First-principles data

a-Si3N4 slab terminated by NH2 (4.3 nm⁻²) and NH (4.3 nm⁻²), reaction C11H19O2* + H2 → Hthd + H* at a full inhibitor layer of 2,2,6,6-tetramethyl-3,5-heptanedione (enol) (bound by Hthd + NH2* → C11H19O2* + NH3; 1.7 per nm²), 1.16 nm² surface unit cell by ωB97M-V//r²SCAN+rVV10 (remark: r2SCAN+rVV10 missed its lab check on layers' densities and losses; crowded by its periodic images; its edge-sharing tetrahedra may be unusually reactive; one patch of a glass that a learned potential made; the slab has a lower form) -> transition-state level, with the zero of energy at the separated reactants 2.01 eV, highest barrier measured from an on-path minimum 1.91 eV
H-passivated Si(001)-(2×1), reaction SiHCl3(g) + H* → SiHCl2* + HCl(g) (exchange with a surface group; the two bonds swap partners) at a surface Si atom, surface cell area 2.36 nm² by ωB97M-V//r²SCAN+rVV10 with a CCSD(T) cluster correction (remark: not checked against measurements) -> energy of adsorption before reaction, with negative values for bound states -0.37 eV, energy change on going from the separated reactants to the separated products 0.50 eV, E(adsorbed products) − E(separated reactants), before desorption 0.34 eV, product desorption energy 0.16 eV
hexagonal lanthanum oxide (P-3m1, trigonal), Nb substitutional on La by DD-RSH-CAM (remark: less sure for a partly filled d or f shell; r2SCAN misplaces the host's 4f levels; the host's gap may be too wide) -> ε(2+/+) − Ev 4.50 eV, Ec − ε(2+/+) 1.78 eV, ε(+/−) − Ev 4.95 eV, Ec − ε(+/−) 1.33 eV, ε(−/2−) − Ev 5.84 eV, Ec − ε(−/2−) 0.44 eV
loss of one F atom from adsorbed SiF4 to the Mo(111) surface, leaving SiF3* and F* by RPBE//rev-vdW-DF2 (remark: DFT didn't follow the whole path; the reactant is unbound in this method, so this means little) -> ETS − EIS, with the adsorbed reactant as initial state 0.20 eV
amorphous InGaZnO4 (cooled at 3 K/ps), In atom (bonded to 5 O at 2.06 to 2.20 Å), defect-free, quenched sample 3 by DFT (r2SCAN) (remark: such values missed their lab check, which had only other elements; a learned potential made the glass) -> quadrupole coupling constant C_Q of ¹¹⁵In -255 MHz, ηQ 0.71
N on O's site in amorphous In-Ga oxide (In:Ga = 1:5), at an O site originally bonded to Ga at 1.84 Å, Ga at 1.84 Å, Ga at 1.92 Å by HISS (remark: a learned potential made the glass; not checked against measurements, and a related check on crystals missed; a single hole may be bound too weakly; one site in one model; includes a lasting rearrangement of the glass) -> effective U parameter (correlation energy) -0.04 eV
the reaction Si3H8* → SiH3SiHSiH3* + H* on Si-terminated IrSi(011) (axes b < a < c) by harmonic transition-state theory on RPBE//rev-vdW-DF2 (remark: it probably has a faster way to split; no saddle was found on the path) -> common logarithm of the reaction probability per molecule striking the surface from the gas at 300 °C -7.6
ScAl7N8 (Cm, monoclinic), Ge substitutional on Sc, ordered phase of the alloy by DFT (r2SCAN) -> no. of unpaired electrons for defect charge +1 0.0, no. of unpaired electrons for defect charge 0 1, no. of unpaired electrons for defect charge -1 0.0
freestanding HfO2 membrane with (011) faces and 8 cation layers, derived from the polar oIII polymorph (Pca2_1), polar c axis, coverage of 3 NH3 per 37 Å² on each face by r²SCAN+rVV10 (remark: not checked against measurements) -> ⟨q_Bader⟩ of cations in cation layer 1 (numbered from the surface that P points to) 2.60 e, ⟨q_Bader⟩ of cations in cation layer 2 (numbered from the surface that P points to) 2.65 e, ⟨q_Bader⟩ of cations in cation layer 3 (numbered from the surface that P points to) 2.65 e, ⟨q_Bader⟩ of cations in cation layer 4 (numbered from the surface that P points to) 2.66 e, ⟨q_Bader⟩ of cations in cation layer 5 (numbered from the surface that P points to) 2.66 e, ⟨q_Bader⟩ of cations in cation layer 6 (numbered from the surface that P points to) 2.66 e
amorphous SiO2 with 4.1 OH per nm², band of the umbrella of CH3 bonded to Si (3 modes per cell) at the reacting site after the step O-H* + SiMe3(OEt) → O-SiMe3* + EtOH, 1.5 nm² cell by r²SCAN+rVV10 (remark: such values missed their lab check in r2SCAN+rVV10; one small patch, and a learned potential made the glass; the product may have lower forms) -> harmonic band position averaged over modes with intensities as weights 1273 1/cm, harmonic freq. (deuterated, H → D) 1015 1/cm
SiClN(CH3)2–MoSi2(110) adsorption system (tetragonal substrate, molybdenum/silicon surface termination) by rev-vdW-DF2 (remark: this method missed its lab check) -> formation energy with respect to gaseous CH4, NH3, SiH4, HCl and H2 -0.88 eV
thermal ALD of CoAl on Al/Co-terminated CoAl(110) from Co(acac)2, then Al(CH3CH(CH2)CH3)3, doses: 10 Pa for 2 s then 100 Pa for 10 s, with 5 s purges, acac: acetylacetonate by a mean-field microkinetic model on r²SCAN+rVV10//rev-vdW-DF2 (worse than guessing on published processes) (remark: this model missed its lab check; the model has no sink for the precursor's carbon, so any that stays limits growth; the precursor may be bound too weakly, as this method favours another spin; the slab's lower magnetic state isn't used; no growth of CoAl, with solid C favoured; that may be false, as this functional puts deposition too far uphill) -> net areal density of Al atoms added per cycle at 100 °C 0.00 atoms/nm², net areal density of Co atoms added per cycle at 100 °C 0.00 atoms/nm²
gas-phase ion-pair formation e⁻ + GeH(vinyl) → Ge(vinyl)⁺ + H⁻ + e⁻ by ωB97M-V//ωB97X-D3(BJ) (remark: not checked against measurements) -> thermochemical threshold Eth(0 K) 8.91 eV
F on O's site in amorphous In-Zn oxide (In:Zn = 1:1), at an O site originally bonded to Zn at 1.96 Å, In at 2.09 Å, In at 2.14 Å, Zn at 2.22 Å, Fermi level at the conduction band minimum, against ½F2 and ½O2 by DD-PBE0 (remark: a learned potential made the glass; not checked against measurements; one site in one model) -> energy required to form the defect in charge state +1 -1.30 eV
Al(CH3)Br2 on Al/Sc-terminated Al3Sc(111) by rev-vdW-DF2 (remark: some starts fell apart, so it may be short-lived) -> intramolecular C–H bond length of the adsorbed species 1.10 angstrom
WSi2 (tungsten disilicide) (I4/mmm, tetragonal), C11b phase, under uniaxial compressive stress along [110] by DFT (r2SCAN) (remark: past the first instability in r2SCAN) -> ΔV/V0 at a compressive strain of 16% -8.4 %, ΔV/V0 at a compressive strain of 17.4% -7.8 %, ΔV/V0 at a compressive strain of 18% -7.6 %, ΔV/V0 at a compressive strain of 19% -7.0 %, ΔV/V0 at a compressive strain of 20% -5.6 %
CoSi (cobalt monosilicide) (P2_13, cubic), random substitution of silicon by cobalt, 12% of Si sites or 6.2 defects per 100 total sites, initial magnetic moments parallel by DFT (PBEsol) -> density of states at the Fermi level 0.73 states/(eV atom)
bixbyite indium oxide, Cr substitutional on In, indium site having 6 oxygen neighbours, mean distance 2.19 Å, excess of spin-up over spin-down worth 1 μB at charge +2 and 2 μB at charge +1 by hybrid DFT (HSE06) (remark: the host also self-traps holes; such barriers missed their lab check, and real ones can be far lower) -> classical barrier to hole trapping by the defect in charge state +1, from configuration-coordinate curves 0.06 eV, Marcus barrier for hole capture in charge state +1 0.06 eV
amorphous Al2O3/amorphous InGaZnO4 heterostructure, O atom (bonded to 1 Ga at 1.78 Å and 2 Zn at 1.95 to 1.96 Å; 4.0 Å from the defect's centre; 1.3 Å into the amorphous InGaZnO4 from the interface) at an O vacancy with added N (charge +2; spin moment 1 μB; 2.6 Å into the amorphous InGaZnO4 from the interface) in a stack by HSE06 ΔSCF (remark: atoms' shifts narrowly missed their lab check; one small model of the interface; the mean of any spin-split line; includes a wider rearrangement of the stack; atoms move off their sites) -> O 1s core-level shift with respect to the mean binding energy in the interior of a-InGaZnO4 without the defect 0.74 eV
In-Ga-O in the amorphous phase (In:Ga at. ratio 1:1), Ga atom (bonded to 4 O at 1.81 to 1.85 Å), undefected host, quenched structure no. 3 by HSE06 on r²SCAN geometries (remark: such values missed their lab check; a learned potential made the glass; the sign means little, as η is near 1) -> ⁷¹Ga C_Q -5.9 MHz
pristine iridium (111) substrate, Cl atom (bonded to 3 Ir of the surface) of adsorbed atomic Cl, at a coverage of 0.98/nm² by PBEsol ΔSCF on r²SCAN+rVV10 geometries -> EB(Cl 2p3/2) (EF = 0, calibrated to one experimental line) 198.96 eV
the gas-phase dissociative electron attachment e⁻ + IF5 → IF4⁻ + F by r²SCAN-D4//ωB97X-D3(BJ) (remark: not checked against measurements) -> thermochemical threshold Eth(0 K) -0.76 eV
Al2O3 (amorphous, 7.2 surface F per nm²), RuO4 adsorbed, 1.11 nm² periodic slab, gas held at 10 Pa by transition-state theory on optB88-vdW//r²SCAN+rVV10 (remark: not checked against measurements; one patch of a glass that a learned potential made; the slab has a lower form) -> log10 of the equilibrium fractional coverage of the molecular (non-dissociated) precursor state at 250 °C, ignoring its reactions -4.2
the reaction Ru(cymene)(chd)* + O* → Ru(cyclo[C(CH(CH2)(CH3))CHCHC(CH3)CHCH])(chd)* + OH* on Ru(10-15), chd: 1,3-cyclohexadiene, cymene: p-cymene by harmonic transition-state theory on r²SCAN+rVV10//rev-vdW-DF2 (remark: the same calculation in rev-vdW-DF2 missed its lab check on barriers; close to its periodic image, so may depend on the cell's size; the barrier may be far too high, as the path may not begin at the reactant's lowest pose) -> log10 of the forward rate coefficient in s⁻¹ per surface site at 200 °C, for unit coverages of the reactants -7.2, log10 of the forward rate coefficient in s⁻¹ per surface site at 300 °C, for unit coverages of the reactants -3.7, log10 of the forward rate coefficient in s⁻¹ per surface site at 400 °C, for unit coverages of the reactants -1.2, log10 of the reverse rate constant in s⁻¹ at 300 °C, per site at unit coverages 0.1
otherwise hydrogen-terminated Si(001) 2x1 surface, reaction H* + Cl* → HCl(g) (recombinative desorption) at neighbouring atoms of two dimers in one row (Si-H and Ge-Cl), surface cell area 2.36 nm² by r²SCAN+rVV10 (remark: this method missed its lab check on barriers; a lower path may exist; the saddle may be that of another motion) -> activation energy Ea 2.67 eV, reverse activation energy from the adsorbed products 0.01 eV, ΔE‡_overall, largest rise from any state to a subsequent one, desorption step included 2.68 eV
a free-standing (001) film of 6 cation layers cut from monoclinic (P21/c) Hf0.5Zr0.5O2, Hf and Zr in alternate planes, with 1 H2O taken up on each face per 27 Å² cell by HSE06 on r²SCAN+rVV10 geometries (remark: not checked against measurements) -> energy with respect to the bulk monoclinic (P21/c) phase and isolated H2O at 0 K 118.3 meV per cation, parent-crystal ΔE vs. bulk monoclinic (P21/c) 0.1 meV per cation
cation-deficient wurtzite Zn0.67Mg0.33O with 4.17% of cation sites vacant to compensate Ce on 4.17% of cation sites, σ = 0, monodomain, single SQS configuration, Zn28Mg16Ce2O48 by DFT-LDA (remark: not checked against measurements) -> piezoelectric coefficient e33 1.19 C/m2, piezoelectric coefficient e31 -0.44 C/m2, piezoelectric coefficient e15 -0.41 C/m2, e31,f -1.29 C/m2
gaseous CH2SH, name: sulfanylmethyl radical by ωB97X-D3(BJ) -> internuclear distance of the C–H bond 1.080 angstrom, d(C–S) 1.710 angstrom, internuclear distance of the S–H bond 1.338 angstrom
Si(001)-(2×1) with H on the surrounding sites and one subsurface C atom right under the reaction site, reaction SiH2Cl2(g) → SiH2Cl* + Cl* (dissociative adsorption) at the two atoms of one dimer (bare Si and bare Si), surface cell area 2.36 nm² by HSE06-D3(BJ)//r²SCAN+rVV10 (remark: r2SCAN+rVV10 missed its lab check on barriers) -> surface reaction barrier from the adsorbed reactant, E_act 0.00 eV, ΔE‡ measured from the infinitely separated reactants -0.63 eV, energy barrier of the reverse step 2.08 eV, energetic span of the reaction path (largest rise from any state to a later one) 0.00 eV
clean (111) surface of copper, inhibitor layer of 1,3-diisopropylimidazol-2-ylidene (bound by IiPr → IiPr*), 1.48 nm² surface unit cell by RPBE//r²SCAN+rVV10 (remark: r2SCAN+rVV10 missed its lab check on layers' densities and losses) -> differential reaction energy per molecule between coverages of 0 and 0.7 nm⁻² -0.34 eV, differential reaction energy per molecule between coverages of 0.7 and 1.3 nm⁻² 0.11 eV, differential reaction energy per molecule between coverages of 1.3 and 2 nm⁻² 3.08 eV
zinc-blende GaAs (F-43m), vacancy of As, charge +2, spin 1/2, about C3v symmetry, nucleus: Ga with 4 As at 2.45 to 2.46 Å, 7.83 Å from the atom with the most spin, mean of 6 alike by r²SCAN on HSE06 geometries (remark: this charge is never the stable one) -> net spin within the atom's Voronoi cell 0.002 electrons
rutile-structured TiO2 with 2 gallium substituted for titanium and 1 missing oxygen atom per 8 formula units, (101) film commensurately strained to a SnO2 substrate, minimum-energy configuration among those examined, P1, ideal rutile crystal axes, single domain, 0 K, all strains held constant by r²SCAN+rVV10 with PBEsol's Born charges and ε∞ (remark: this method missed its lab check; for one orientation of the dopants; the cell is polar, so this may be a frozen ferroelectric's response; undoped rutile TiO2 comes out much too soft) -> static relative permittivity εr (lowest principal value) 49.9, intermediate principal static relative permittivity 84.6, static dielectric constant κ along the highest-permittivity principal axis 101